Simulation summary

Calculations on orthorhombic Fe<sub>3</sub>In<sub>2</sub>Si<sub>4</sub> (space group Cmcm) with LDA (remark: doubtful: it includes the strain energy of another functional's geometry) yield a formation energy of -0.27 eV/atom.

Calculations on Ca2LaSbO6 (space group P21/c) with PBEsol yield a formation energy of -2.74 eV/atom.

Calculations on rhombohedral TaMo<sub>2</sub>C<sub>2</sub> (space group R-3m) with SevenNet-l3i5 (machine-learned potential) yield a formation energy of -0.32 eV/atom.

With PBEsol, we obtain for tetragonal Ba<sub>2</sub>MgZnAs<sub>4</sub> (space group I-4m2) a formation energy of -0.77 eV/atom.

With PBEsol, we obtain for hexagonal UPdGe (space group P-62m) a formation energy of -0.27 eV/atom.

Calculations on hexagonal Na<sub>2</sub>NbVS<sub>4</sub> (space group P-6m2) with PBEsol yield a formation energy of -1.22 eV/atom.

Calculations on monoclinic NbMoSe<sub>5</sub> (space group P2<sub>1</sub>/m) with r2SCAN+rVV10 yield a formation energy of -0.72 eV/atom.

Calculations on hexagonal Nb<sub>4</sub>Zn<sub>3</sub> (space group P6/mmm) with PBEsol yield a formation energy of -0.14 eV/atom.

With PBEsol, we obtain for tetragonal TaRu<sub>2</sub>Al<sub>5</sub> (space group I4/mmm) a formation energy of -0.40 eV/atom.

Calculations on tetragonal NbWAu<sub>8</sub> (space group P4/m) with SCAN yield a formation energy of 0.15 eV/atom.

With PBEsol, we obtain for NiAuCuIn (space group P4222) a formation energy of -0.09 eV/atom.

Calculations on orthorhombic K<sub>4</sub>Cu<sub>2</sub>AsSb (space group Amm2) with LDA (remark: doubtful: it includes the strain energy of another functional's geometry) yield a formation energy of -0.30 eV/atom.

Calculations on rhombohedral Cs<sub>3</sub>Rb<sub>2</sub>CuSbP (space group R3m) with revTPSS (remark: doubtful: it includes the strain energy of another functional's geometry) yield a formation energy of -0.28 eV/atom.

With PBEsol, we obtain for tetragonal AuCu<sub>2</sub>Li (space group I-4m2) a formation energy of -0.18 eV/atom.

With PET-OMAD-S (machine-learned potential), we obtain for monoclinic Cd<sub>3</sub>S<sub>2</sub>Se (space group C2/c) a formation energy of -0.51 eV/atom.

Calculations on HgIn4Bi4Te (space group R3m) with r2SCAN yield a formation energy of -0.10 eV/atom.